Simulation summary

[r²SCAN+U] Li5Ni3Sn2O10 [P-1]: saturation magnetisation μ_0M_s = 0.31 T